orthorhombic Ca3MnO4 (#47) by r²SCAN+U → minimum manganese–oxygen bond distance d_min 2.29 Å, minimum calcium–oxygen bond distance d_min 2.32 Å